Crystal; System; Theory; Remark; Film–electrode spacing, measured from the outermost cations to the first electrode plane [angstrom]; Δz_buckling (first electrode layer) [angstrom]; σ_Bader (electrode half next to the interface) [e/nm²]; Average Bader charge of the film's outermost N atoms [e]; Height of the film's outermost N atom relative to its last cation plane [angstrom]
a shorted capacitor of wurtzite Al0.67Sc0.33N (0001) between Ru(0001) electrodes; 8 cation planes thick, ordered alloy with zigzag chains of the rarer cation, hcp Ru strained to fit the film, abrupt single-domain model, at the interface that the polarization points toward; r²SCAN+rVV10; not checked against measurements; 2.54; 0.18; -4.23; -2.20; -0.44